Simulation summary

crystal	case	theory	remark	result
α-cristobalite SiO2 (101) with silanol number αOH = 4.9 nm⁻² (single silanols)	O atom (in Cl3H3HfO4Ta; bonded to H and Ta) of the adsorbed product of the step Ta-O-H* + HfCl4 → Ta-O-HfCl3* + HCl (earlier: TaCl5 binds at O-H and loses Cl as HCl, then H2O replaces the grafted group's Cl with OH, releasing HCl (four times)), coverage = 0.61/nm2	PBEsol ΔSCF on r²SCAN+rVV10 geometries	not checked against measurements; the product may have lower forms	oxygen 1s core-electron binding energy shift (ΔCEBE) from O bonded to 2 H in gaseous H2O -1.42 eV
low-density amorphous InGaZnO4 (5.53 g/cm³)	O atom (of a hydroxyl; neighbours Zn at 2.19 Å (which has 4 O), In at 2.20 Å (5 O), In at 2.28 Å (6 O); H at 0.971 Å; 0.97 Å from the defect) at an O vacancy holding two H (charge +2; as one H on metal and a hydroxyl; the missing O was bonded to 1 In and 2 Ga; nearest metals Ga at 1.7 Å, In at 2.2 Å, Ga at 2.5 Å, Zn at 3.0 Å and Ga at 3.5 Å)	LAK ΔSCF on r²SCAN geometries	a learned potential made the glass; without the cell's charged background, about 0.2 eV higher per unit of positive charge	oxygen 1s core-level binding energy minus its mean value in the film without defects 2.16 eV